| Formula | System | Functional | Remark | ΔE_ads, reactive, from the gas phase (exothermic < 0) [eV] |
|---|---|---|---|---|
| Ti(NMe2)4 adsorbed on GaN(0001), with OH on three in four of the top Ga atoms and H2O on the rest | coverage 0.95 per nm², reacted: TiC8H25N4 (with H from the surface, on O) | HSE06-D3//r²SCAN+rVV10 | not checked against measurements; the slab has an unscreened polarization field; the surface is metastable, as it has a lower form; other products may be lower | -1.22 |